DFT results

When Pr(ClO3)3·2H2O (#19) is calculated with r²SCAN+rVV10, the electron occupation of the 2p subshell per oxygen atom is 4.7 and the VBM-referenced center of mass of the occupied O 2p partial DOS is -3.02 eV.
We ran DFT-r2SCAN on BaS5U2 (#14) and found that its electron occupation of the 5p subshell per barium atom is 6.0, its VBM-referenced center of mass of the occupied Ba 5p partial DOS is -12.90 eV, its electron occupation of the 6d subshell per uranium atom is 2.3, its electron occupation of the 5f subshell per uranium atom is 2.9, its VBM-referenced center of mass of the occupied U 5f partial DOS is -0.89 eV and its electron occupation of the 3p subshell per sulfur atom is 4.6.
When CrKO8Se2 (#12) is calculated with DFT-r2SCAN, the electron occupation of the 2p subshell per oxygen atom is 4.9 and the VBM-referenced center of mass of the occupied O 2p partial DOS is -3.43 eV.
When In3IrSc3Sn2 (#189) is calculated with DFT-r2SCAN, the electron occupation of the 3d subshell per scandium atom is 1.8, the normalized first moment of the occupied Sc 3d projected density of states about EF is -2.07 eV, the electron occupation of the 5d subshell per iridium atom is 8.1, the normalized first moment of the occupied Ir 5d projected density of states about EF is -3.04 eV, the electron occupation of the 5s subshell per indium atom is 1.1 and the normalized first moment of the occupied In 5s projected density of states about EF is -6.70 eV.
We ran DFT-r2SCAN on BLa2Rh6Sn (#166) and found that its electron occupation of the 5d subshell per lanthanum atom is 2.0, its normalized first moment of the occupied La 5d projected density of states about EF is -2.45 eV, its electron occupation of the 4f subshell per lanthanum atom is 0.2, its normalized first moment of the occupied La 4f projected density of states about EF is -1.61 eV, its electron occupation of the 4d subshell per rhodium atom is 8.3 and its normalized first moment of the occupied Rh 4d projected density of states about EF is -2.21 eV.
We ran DFT-r2SCAN on CuIn3Sc4 (#123) and found that its electron occupation of the 5p subshell per indium atom is 2.5 and its normalized first moment of the occupied In 5p projected density of states about EF is -2.57 eV.
We ran DFT-r2SCAN on Co2Ga4Ni (#139) and found that its electron occupation of the 3d subshell per cobalt atom is 8.0, its normalized first moment of the occupied Co 3d projected density of states about EF is -2.01 eV, its electron occupation of the 3d subshell per nickel atom is 8.9, its normalized first moment of the occupied Ni 3d projected density of states about EF is -2.43 eV, its electron occupation of the 4s subshell per gallium atom is 1.1 and its normalized first moment of the occupied Ga 4s projected density of states about EF is -7.53 eV.
We ran DFT-r2SCAN on Ag2FeSn3Se8 (R-3m) and found that its electron occupation of the 4d subshell per silver atom is 9.8, its normalized first moment of the occupied Ag 4d projected density of states about EF is -3.79 eV, its electron occupation of the 3d subshell per iron atom is 6.3, its normalized first moment of the occupied Fe 3d projected density of states about EF is -3.39 eV, its electron occupation of the 5s subshell per tin atom is 1.3 and its normalized first moment of the occupied Sn 5s projected density of states about EF is -8.02 eV.